Cd2Hg2ZnS5 (space group Imm2) by r2SCAN -> hole mass (harmonic mean over directions) 0.282 m_e
xenon (space group P63/mmc), external pressure of 3 GPa by optB86b-vdW (remark: without LO-TO splitting) -> highest zone-center phonon frequency 90 cm-1
AlBAs2 (space group P-4m2), biaxially strained by -1.5% in the (001) plane by r2SCAN -> lowest optical phonon at the zone centre (negative if imaginary) 82.23 cm⁻¹
Ga4PAs2Bi (space group Amm2) by LDA (remark: without LO-TO splitting) -> highest zone-center phonon frequency 332 cm-1
CoNi5 (space group P-6m2) by PET-OMat-S (machine-learned potential) -> bulk modulus 198 GPa
RbSnP (space group R3m), at the lattice parameters of KSnP by GW (G₀W₀@PBE) -> calculated band gap 1.28 eV
CaY3 (space group P4/mmm) by WC -> density of states within about 0.2 eV of the Fermi level 1.632 states/eV per atom, mean Fermi velocity 2.095 10⁵ m/s, energy relative to the P-6m2 structure 20.64 meV/atom
BaMg2Au2 (space group I4/mmm) by PBEsol -> phonon-limited resistivity at 300 K 13.9 μΩ cm